DFT results

## monoclinic UY3S6 [No. 11]
DFT-r2SCAN results
magnetic moment per atom: 0.00 μ_B/atom

## tetragonal Mo2PuNaO8 [No. 82]
r2SCAN+U results
magnetic moment per atom: 0.42 μ_B/atom

## LiVO(PO4) [Pnma]
r2SCAN+U results
magnetic moment per atom: 0.00 μ_B/atom

## monoclinic Pd2CoNa2O6 [No. 12]
r2SCAN+U results
magnetic moment per atom: 0.00 μ_B/atom

## TlMn2OsO8 [Cmmm]
r2SCAN+U results
magnetic moment per atom: 0.00 μ_B/atom

## monoclinic Ag2Ba8As [No. 8]
DFT-r2SCAN results
magnetic moment per atom: 0.05 μ_B/atom

## triclinic Rb5Pu2O12 [No. 2]
DFT-r2SCAN results
magnetic moment per atom: 0.05 μ_B/atom

## cubic Ni5Co24 [No. 217]
DFT-r2SCAN results
magnetic moment per atom: 1.62 μ_B/atom

## trigonal CeLaSiCl2 [No. 156]
r2SCAN+rVV10 results
magnetic moment per atom: 0.00 μ_B/atom

## rhombohedral Mn3FeP6O24 [No. 146]
r2SCAN+U results
magnetic moment per atom: 0.32 μ_B/atom

## tetragonal Ni5CrSb [No. 123]
DFT-r2SCAN results
magnetic moment per atom: 0.42 μ_B/atom

## tetragonal Au2Zr [No. 139]
DFT-r2SCAN results
magnetic moment per atom: 0.00 μ_B/atom

## cubic HfNpK2O6 [No. 225]
r2SCAN+U results
magnetic moment per atom: 0.00 μ_B/atom

## orthorhombic Sn3InNb12 [No. 47]
DFT-r2SCAN results
magnetic moment per atom: 0.14 μ_B/atom

## trigonal Bi6CoZr10 [No. 162]
DFT-r2SCAN results
magnetic moment per atom: 0.00 μ_B/atom

## rhombohedral Co3Ge2 [No. 166]
DFT-r2SCAN results
magnetic moment per atom: 0.00 μ_B/atom

## Li4Ba2InBi3 [P-4m2]
r2SCAN+rVV10 results
magnetic moment per atom: 0.08 μ_B/atom

## Na2CuRhF8 [P-1]
DFT-r2SCAN results
magnetic moment per atom: 0.00 μ_B/atom

## Tl2VI2Br4 [Immm]
r2SCAN+U+rVV10 results
magnetic moment per atom: 0.00 μ_B/atom

## monoclinic AlGa3La3 [No. 12]
DFT-r2SCAN results
magnetic moment per atom: 0.13 μ_B/atom

## FeCrGeSe4 [P4122]
DFT-r2SCAN results
magnetic moment per atom: 0.88 μ_B/atom

## trigonal VPuKCl6 [No. 163]
r2SCAN+U+rVV10 results
magnetic moment per atom: 0.89 μ_B/atom

## monoclinic URh2Rb2S6 [No. 12]
DFT-r2SCAN results
magnetic moment per atom: 0.00 μ_B/atom

## Cs2CuBr4 [Pnma]
r2SCAN+U+rVV10 results
magnetic moment per atom: 0.00 μ_B/atom